Computed values

* In4GaAs5 (indium gallium arsenide) in Imm2, No. 44: PBEsol formation enthalpy -0.21 eV/atom
* Cd2ZnHgSSe3 in Pm, No. 6: PBEsol formation enthalpy -0.50 eV/atom
* CdHfCl6 (cadmium hafnium chloride) in R3, No. 146: LDA (remark: doubtful: it includes the strain energy of another functional's geometry) formation enthalpy -1.74 eV/atom
* YAl2Sc4N7 in C2/m: PBE formation enthalpy -1.54 eV/atom
* HZO in Pmmn, No. 59: r2SCAN (remark: doubtful: it includes the strain energy of another functional's geometry) formation enthalpy -3.82 eV/atom
* ZrTiSe4 in P2/m, sheet, 1 layer: LDA formation enthalpy -1.21 eV/atom
* iridium diselenide in C2/m, No. 12: PBE formation enthalpy -0.32 eV/atom
* MoSSe in Cm, No. 8: PBE+D3(BJ) formation enthalpy -0.85 eV/atom